Computed values

Calculations on In2Ge2ScGaS6 (space group C2) with DFT-r2SCAN yield a formation enthalpy of -0.71 eV/atom. With WC, we obtain for Lu2PtO2 (space group I4/mmm) a formation enthalpy of -2.66 eV/atom. Calculations on InGa4PSb4 (space group I-4) with PET-MAD-S 1.6 (machine-learned potential) yield a formation enthalpy of -0.25 eV/atom. With PET-OMat-S (machine-learned potential), we obtain for HfV2AlIn3 (space group Fmm2) a formation enthalpy of 0.06 eV/atom. With PET-MAD-S 1.6 (machine-learned potential), we obtain for Mg2AgZn3 (space group R-3m) a formation enthalpy of -0.20 eV/atom. With DFT-PBEsol, we obtain for Ba3CaP4As4 (space group Cm) a formation enthalpy of -0.75 eV/atom. With DFT-PBEsol, we obtain for TaNbCo10 (space group C2/m) a formation enthalpy of -0.09 eV/atom. Calculations on Mg2GeS4 (space group Fd-3m) with rSCAN yield a formation enthalpy of -1.07 eV/atom.